Calculated properties

| crystal | system | theory | remark | s-projected atomic spin population (PAW sphere) [electrons] |
|---|---|---|---|---|
| InGaZnO₄ (amorphous, low density, 5.53 g/cm³) | H atom (neighbours In at 1.78 Å (which has 3 O); nearest O at 2.73 and 2.77 Å) at an O vacancy with one H 2.6 Å away (charge 0; as H on metal; the missing O was bonded to 4 In; the metals nearest to the vacant site are In at 2.1 Å, In at 2.2 Å, In at 2.6 Å, In at 2.7 Å and Ga at 3.6 Å) | LAK on r2SCAN geometries | a learned potential made the glass; this form is never the stable one in HSE06 | 0.016 |